IrRb<sub>2</sub>CsO<sub>4</sub> (I-4m2, tetragonal) by LAK (remark: doubtful: it includes the strain energy of another functional's geometry) → formation energy per atom -1.47 eV/atom
Ru<sub>5</sub>MoSi<sub>4</sub> (P4/mmm, tetragonal) by MACE-MPA-0 (machine-learned potential) (remark: without LO-TO splitting) → highest Γ-point phonon frequency 415 cm⁻¹